{"formula": "BiSbSeTe2", "sg": "R3m", "xc": "r²SCAN+D3(BJ)", "ΔEf [eV per atom]": -0.3}
{"formula": "Ni4SiGe3", "sg": "Pmn21", "xc": "SCAN", "remark": "doubtful: it includes the strain energy of another functional's geometry", "ΔEf [eV per atom]": -0.4}